* ReB2-type RuB2: DFT-PBEsol density of states N(E) averaged over approximately EF ± 0.2 eV 0.349 states/eV per atom